r²SCAN run on RhIr2Pd (R-3m, #166) finished: average Bader volume per Rh atom = 13.0 Å3, average Bader volume per Ir atom = 15.1 Å3, average Bader volume per Pd atom = 13.7 Å3
r²SCAN run on Ni5P2 (Ibam, #72) finished: formation energy from the elements = -0.4 eV/atom; vs lab value: Ni5P2 (phase not stated): formation enthalpy = -103.5 kcal/mol, or -0.6412 eV/atom (298 K)
r²SCAN run on Fe3Co5 (P4/mmm, #123) finished: worst-axis resistivity scaling figure of merit ρ_0 × λ = 7.75 ×10⁻¹⁶ Ω m², degree of spin polarization of the current = 66 %
r2SCAN+rVV10 run on C9H12N2O4 (Cc, #9) finished: formation energy from the elements = -0.4 eV/atom